Calculated properties

Q: What does HSE06 give for P on Si's site next to vanadium (V, which isn't a vacancy) on Si's site in 4H-SiC (space group P63mc) (4H polytype, charge +1, spin 1/2, on the quasi-cubic site of Si and the quasi-cubic site of Si, about C1 symmetry, nucleus: Si with 4 C at 1.88 to 1.90 Å, 3.13 Å from the atom with the most spin, mean of 2 alike) (remark: the isotropic part lacks core polarization)?
A: The isotropic ²⁹Si hyperfine coupling a is -18.9 MHz and the axial ²⁹Si hyperfine coupling b (A∥ = a + 2b) is -1.12 MHz.